DFT results

When an ordered monolayer of C6H6O (R-OH → RO* + ½ H2, R = phenyl) on Ni(111) (clean surface) (molecules packed at 3.85 per nm², 2 to a cell) is calculated with r²SCAN+rVV10 on rev-vdW-DF2 geometries (remark: not checked against measurements), the work function of the bare surface is 5.01 eV. We ran optB88-vdW on rev-vdW-DF2 geometries on an ordered monolayer of the carboxylic acid C5H10O2 (R-COOH → RCOO* + ½ H2, R = butyl) on bare (001) face of tetragonal W2N adopting the β-Mo2N structure (molecules packed at 5.46 per nm², 1 to a cell) (remark: not checked against measurements; noisy by about 0.05 eV) and found that its work function of the bare surface is 4.23 eV. When an ordered monolayer of the alcohol C10H5F17O (R-OH → RO* + ½ H2, R = 1H,1H,2H,2H-perfluorodecyl) on W(110) (clean surface) (molecules packed at 3.54 per nm², 1 to a cell) is calculated with optB88-vdW on rev-vdW-DF2 geometries (remark: not checked against measurements; noisy by about 0.05 eV), the work function of the bare surface is 5.06 eV. When an ordered monolayer of the phosphonic acid C18H39O3P (R-PO(OH)2 → RPO3H* + ½ H2, R = octadecyl) on Ru(0001) (clean surface) (molecules packed at 4.54 per nm², 2 to a cell) is calculated with optB88-vdW on rev-vdW-DF2 geometries (remark: not checked against measurements; noisy by about 0.05 eV), the work function of the bare surface is 5.31 eV. When an ordered monolayer of the carboxylic acid C7H6O2 (R-COOH → RCOO* + ½ H2, R = phenyl) on Nb(110) (clean surface) (molecules packed at 3.72 per nm², 2 to a cell) is calculated with optB88-vdW on rev-vdW-DF2 geometries (remark: not checked against measurements; noisy by about 0.05 eV), the work function of the bare surface is 4.70 eV. When an ordered monolayer of the phosphonic acid C2H7O3P (R-PO(OH)2 → RPO3H* + ½ H2, R = ethyl) on bare Ir(111) (4.49 molecules per nm², 2 per cell) is calculated with optB88-vdW on rev-vdW-DF2 geometries (remark: not checked against measurements; noisy by about 0.05 eV), the work function of the bare surface is 5.77 eV. We ran r²SCAN+rVV10 on rev-vdW-DF2 geometries on an ordered monolayer of the carboxylic acid C7H5F9O2 (R-COOH → RCOO* + ½ H2, R = 1H,1H,2H,2H-perfluorohexyl) on bare Al(111) (2.42 molecules per nm², 1 per cell) (remark: not checked against measurements) and found that its work function of the bare surface is 4.16 eV. We ran optB88-vdW on rev-vdW-DF2 geometries on an ordered monolayer of the phosphonic acid C11H23O3P (R-PO(OH)2 → RPO3H* + ½ H2, R = undec-10-enyl) on unfunctionalized TiN(100) (molecules packed at 3.74 per nm², 1 to a cell) (remark: not checked against measurements; noisy by about 0.05 eV) and found that its work function of the bare surface is 3.20 eV. We ran BEEF-vdW on rev-vdW-DF2 geometries on an ordered monolayer of the thiol C6H6S (R-SH → RS* + ½ H2, R = phenyl) on bare WC(0001), ending in W (molecules packed at 3.42 per nm², 1 to a cell) (remark: not checked against measurements) and found that its work function of the bare surface is 5.09 eV. When an ordered monolayer of the phosphonic acid C12H27O3P (R-PO(OH)2 → RPO3H* + ½ H2, R = dodecyl) on bare Cu(110) (3.19 molecules per nm², 2 per cell) is calculated with rev-vdW-DF2 (remark: not checked against measurements), the work function of the bare surface is 4.73 eV. We ran rev-vdW-DF2 on an ordered monolayer of the thiol C8H18S (R-SH → RS* + ½ H2, R = octyl) on unpassivated (001) face of β-Mo2N (molecules packed at 5.54 per nm², 1 to a cell) (remark: not checked against measurements; r2SCAN+rVV10's magnetism here may be an artefact) and found that its work function of the bare surface is 4.14 eV. We ran optB88-vdW on rev-vdW-DF2 geometries on an ordered monolayer of the alkyne C8H6 (R-C≡CH → RCC* + ½ H2, R = phenyl) on Au(111) (clean surface) (molecules packed at 3.92 per nm², 2 to a cell) (remark: not checked against measurements; noisy by about 0.05 eV; without the herringbone reconstruction) and found that its work function of the bare surface is 5.51 eV. We ran r²SCAN+rVV10 on rev-vdW-DF2 geometries on an ordered monolayer of the amine C4H11N (R-NH2 → RNH2*, R = butyl) on bare CoSi2(111), ending in a Si-Co-Si trilayer (molecules packed at 4.1 per nm², 2 to a cell) (remark: not checked against measurements) and found that its work function of the bare surface is 5.34 eV. We ran BEEF-vdW on rev-vdW-DF2 geometries on an ordered monolayer of the phosphonic acid C18H39O3P (R-PO(OH)2 → RPO3H* + H*, R = octadecyl, H* on a surface anion) on unfunctionalized RuO2(110) (molecules packed at 2.55 per nm², 1 to a cell) (remark: not checked against measurements; r2SCAN+rVV10's magnetism here may be an artefact) and found that its work function of the bare surface is 5.78 eV. We ran rev-vdW-DF2 on an ordered monolayer of the thiol C4H10S (R-SH → RS* + ½ H2, R = butyl) on uncoated θ-TaN(0001) whose outermost layer is Ta (molecules packed at 4.48 per nm², 1 to a cell) (remark: not checked against measurements) and found that its work function of the bare surface is 5.30 eV. We ran r²SCAN+rVV10 on rev-vdW-DF2 geometries on an ordered monolayer of the amine C6H7N (R-NH2 → RNH2*, R = phenyl) on bare Re(0001) (4.36 molecules per nm², 2 per cell) (remark: not checked against measurements) and found that its work function of the bare surface is 5.17 eV. We ran optB88-vdW on rev-vdW-DF2 geometries on an ordered monolayer of the thiol C6H6S (R-SH → RS* + ½ H2, R = phenyl) on bare NiAl(110) (4.33 molecules per nm², 2 per cell) (remark: not checked against measurements; noisy by about 0.05 eV) and found that its work function of the bare surface is 4.88 eV. We ran rev-vdW-DF2 on an ordered monolayer of C6H6O (R-OH → RO* + ½ H2, R = phenyl) on Ta(110) (clean surface) (molecules packed at 4.35 per nm², 2 to a cell) (remark: not checked against measurements) and found that its work function of the bare surface is 4.99 eV. We ran optB88-vdW on rev-vdW-DF2 geometries on an ordered monolayer of the carboxylic acid C5H10O2 (R-COOH → RCOO* + ½ H2, R = butyl) on unfunctionalized RuAl(110) (molecules packed at 5.32 per nm², 2 to a cell) (remark: not checked against measurements; r2SCAN+rVV10's magnetism here may be an artefact; noisy by about 0.05 eV) and found that its work function of the bare surface is 4.91 eV.